Simulation summary

Q: What does evGW@r2SCAN give for a silicon dopant on a carbon site (SiC) in CrRbC2O6 (space group R-3) (substituted fraction x = 1/8)?
A: The theoretical largest energy gap near the Fermi level is 6.483 eV and the theoretical HOMO-LUMO gap is 6.483 eV.

Task: estimate the r2SCAN meta-GGA result for ZnCd3Se3Te (space group R3m).
Answer: theoretical largest energy gap near the Fermi level 1.039 eV and theoretical HOMO-LUMO gap 1.039 eV

Q: What does HSE12s+SOC give for the (110) surface plane of MoTa3Si2 (space group Fmm2) (8.7 Å thick film)?
A: The theoretical energy band gap is 0.00 eV.

Task: estimate the HSE06 hybrid DFT result for a neutral zinc-on-yttrium antisite defect (ZnY) (8-fold site) in Zn3FeY4 (space group P4/mmm) (32-site supercell, all Δμ = 0 relative to the elemental phases) (remark: doubtful: it includes the strain energy of another functional's geometry).
Answer: defect formation enthalpy ΔH_f 0.42 eV

Task: estimate the WC result for a neutral H interstitial in Ba2SnBi2 (space group P4/mbm) (30-atom cell).
Answer: density of states within about 0.4 eV of the Fermi energy 0.470 states/eV per atom

Q: What does r2SCAN meta-GGA give for the (100) surface of W2CoPt (space group I4/mmm) (5.6 Å film)?
A: The γ_surf is 3.40 J/m2.

Task: estimate the GGA-PBEsol result for MnCo3Ga4 (space group P4/mmm) (remark: without LO-TO splitting).
Answer: maximum zone-center phonon frequency (no LO-TO splitting) 264 1/cm

Q: What does BEEF-vdW give for the neutral calcium self-interstitial (Ca_{i}) in Ga4InAu3Ca2 (space group P-4m2) (cell size N_atoms = 30)?
A: The density of states within about 0.4 eV of the Fermi energy is 0.394 states/eV per atom.

Task: estimate the HSE06+D3(BJ) result for AuN2Se (space group P-1) (remark: doubtful).
Answer: electron band mass 0.81 mₑ

Task: estimate the PET-OMat-S (machine-learned potential) result for a lanthanum dopant on a titanium site (LaTi) (site 2 of 2) in D024 Pt3Ti (substituted fraction x = 1/8).
Answer: energy of substitution 0.84 eV

Task: estimate the PET-MAD-S 1.6 (machine-learned potential) result for Lu2Y3LaN6 (space group C2).
Answer: G_H 116.0 GPa, polycrystalline Young's modulus (Hill) 275.4 GPa, largest normal-mode wavenumber at the simulation cell's Brillouin-zone center 561.6 1/cm, Poisson's ratio (Hill) 0.187, longitudinal sound speed in the polycrystalline material 6.191 km s⁻¹ and isotropic aggregate V_S 3.843 km s⁻¹

Task: estimate the r2SCAN meta-GGA result for F substituting for O in Ba2ZrSnO6 (space group I4/mmm) (1 in 18) (remark: doubtful).
Answer: total spin moment m_s of the cell 0.111 Bohr magnetons and maximum local spin moment 0.024 Bohr magnetons

Task: estimate the HSE06 hybrid DFT result for the (11-20) surface plane of TaHf2C2N (space group P3m1) (8.0 Å thick film).
Answer: density of states within about 0.2 eV of the Fermi energy 0.276 states/eV per atom

Task: estimate the r2SCAN meta-GGA result for ScBaP (space group P4/nmm).
Answer: lattice parameter along the a axis 4.266 Å and lattice parameter c 10.65 Å

Task: estimate the PET-MAD-S 1.6 (machine-learned potential) result for a neutral vacancy on the gold sublattice (VAu) in Ag2Au (space group I4/mmm) (27-atom cell, Au-rich growth conditions).
Answer: defect formation enthalpy ΔH_f 0.79 eV

Task: estimate the r2SCAN meta-GGA result for WO3 (space group P-421m).
Answer: lattice parameter along the a axis 7.560 Å and lattice parameter c 3.903 Å

Q: What does MACE-MPA-0 (machine-learned potential) give for a neutral vacancy on the boron sublattice (VB) (site 3 of 3) in GaBPSb (space group Cm) (24-site supercell, all Δμ = 0 relative to the elemental phases)?
A: The defect formation enthalpy ΔH_f is -0.17 eV.

Q: What does PET-OMat-S (machine-learned potential) give for a neutral aluminum-on-gallium antisite defect (AlGa) in AlGaCo2Ir2Ti2 (space group P-4m2) (32-site supercell, all Δμ = 0 relative to the elemental phases)?
A: The defect formation enthalpy ΔH_f is -0.69 eV.

Task: estimate the SevenNet-l3i5 (machine-learned potential) result for Zn2AgAu2Sr (space group P-3m1) (remark: without LO-TO splitting).
Answer: maximum zone-center phonon frequency (no LO-TO splitting) 135 1/cm

Task: estimate the r2SCAN meta-GGA result for the (110) surface plane of GaBa5 (space group P4/mmm) (8.8 Å thick film).
Answer: density of states within about 0.2 eV of the Fermi energy 1.472 states/eV per atom

Q: What does GGA-PBEsol give for a neutral Fe vacancy in FeF2 (space group Pa-3) (24-atom cell)?
A: The mean outward relaxation of the nearest neighbours around the defect is 0.262 Å and the greatest distance moved by any host atom is 0.266 Å.

Q: What does r2SCAN+D3(BJ) give for the (100) surface plane of Ag2GeS2Se (space group Cmc21) (11.8 Å thick film)?
A: The theoretical minimum direct energy gap is 1.427 eV.

Task: estimate the GGA-PBEsol result for AlPtW4Nb2 (space group Pm).
Answer: density of states within about 0.4 eV of the Fermi energy 0.936 states/eV per atom and ΔH_mix relative to W6PtAl (Pm-3) and Nb6PtAl (Pm-3) 22.21 meV atom⁻¹

Task: estimate the r2SCAN meta-GGA result for a neutral Au vacancy in Hf3AuN (space group Pm-3m) (40-atom cell).
Answer: mean outward relaxation of the nearest neighbours around the defect -0.005 Å and greatest distance moved by any host atom 0.007 Å

Task: estimate the r2SCAN meta-GGA result for NbTl3O4 (space group Imm2).
Answer: lattice parameter along the a axis 6.181 Å, length of lattice vector b 8.410 Å and lattice parameter c 6.592 Å

Q: What does BEEF-vdW give for a selenium dopant on a boron site (SeB) in NiIr3B3 (space group R-3) (doped with 8.33% selenium)?
A: The density of states within about 0.4 eV of the Fermi energy is 0.432 states/eV per atom.

Q: What does r2SCAN-L give for W3PN2 (space group R32)?
A: The density of states within about 0.4 eV of the Fermi energy is 0.576 states/eV per atom.

Task: estimate the r2SCAN+SOC result for NiPd2Co2Fe5 (space group P4/mmm).
Answer: density of states within about 0.4 eV of the Fermi energy 0.662 states/eV per atom, maximum local spin moment 3.166 Bohr magnetons and magnitude of the largest atomic orbital magnetic moment 0.063 Bohr magnetons

Q: What does GGA-PBEsol give for a neutral Ni vacancy (next to 6 Ge, 4 Ni and 1 Pt) in PdNi5PtGe4 (space group P3m1) (33-atom cell)?
A: The density of states within about 0.4 eV of the Fermi energy is 0.524 states/eV per atom.

Q: What does DFT-LDA give for an iodine dopant on a tellurium site (ITe) in 1T-PdTe2 (doped with 16.7% iodine)?
A: The density of states within about 0.4 eV of the Fermi energy is 0.542 states/eV per atom.

Task: estimate the HSEsol result for a silver dopant on a ruthenium site (AgRu) in WC-type RuB (substituted fraction x = 1/18).
Answer: density of states within about 0.4 eV of the Fermi energy 0.247 states/eV per atom

Task: estimate the HSE06 hybrid DFT result for a strontium dopant on an yttrium site (SrY) in In2ScYN4 (space group P21/m) (substituted fraction x = 1/4).
Answer: theoretical largest energy gap near the Fermi level 2.015 eV and theoretical HOMO-LUMO gap 0.000 eV